Computed values

formula; symmetry; system; method; cell volume per atom [Å³/atom]
CoCl3; R-3; -; LDA; 18
tetragonal Al1 Li1 Se2; I-42d; -; r2SCAN; 23
rhombohedral La1 O3 Y1; R-3; biaxially strained by -1.5% in the (11-20) plane; PBEsol; 15
monoclinic Ga5 Hf4 Zn2; P2/m; -; r2SCAN; 17